Simulation summary

| crystal | case | functional | remark | VBM depth below vacuum [eV] |
|---|---|---|---|---|
| InGaS₂ | 2D sheet, parallel-stacked bilayer, S on top of Ga | PBE+D3(BJ) | doubtful | 5.69 |
| Sb2Se2Te | sheet | r2SCAN+D3(BJ) | - | 5.61 |
| MoSe2 | sheet, two layers, turned 180°, Se over Se | PBE+D3(BJ) | - | 5.29 |
| In₂SeS | 2D sheet, bilayer, one layer rotated by 180°, Se at the hollow site | r2SCAN+rVV10 | doubtful | 6.25 |
| InS | 2D sheet | r2SCAN+D3(BJ) | - | 6.70 |
| MoS₂ | 2D sheet, bilayer, one layer rotated by 180°, S at the hollow site | GGA-PBE | - | 5.42 |
| PtSe₂ | 2D sheet, bilayer, one layer rotated by 180°, Se directly above Se | LDA | - | 5.54 |
| ZrS₂ | 2D sheet, two monolayers in the same orientation, sulfur above sulfur | r²SCAN | - | 6.70 |
| SnS2 | sheet, two layers, parallel, S over Sn | HSE06+D3(BJ) | - | 7.32 |
| MoTe2 | sheet | GGA-PBE | - | 4.87 |
| Ga₂TeSe | 2D sheet | LDA+SOC | doubtful | 5.33 |
| Sb₂SSeTe | 2D sheet, double layer, interlayer rotation 180°, Te at the Sb top site | PBE+D3 | doubtful | 5.83 |
| CdI₂ | 2D sheet, double layer, interlayer rotation 180°, I over a subsurface I site | PBE+D3(BJ) | - | 6.25 |
| GeBrI | 2D sheet, bilayer, one layer rotated by 180°, I directly above I | rev-vdW-DF2 | doubtful | 6.61 |
| PtS₂ | 2D sheet, bilayer, one layer rotated by 180°, S directly above S | GGA-PBE | - | 6.04 |
| PtO₂ | 2D sheet, parallel-stacked bilayer with O directly above non-interfacial O | rSCAN | - | 7.40 |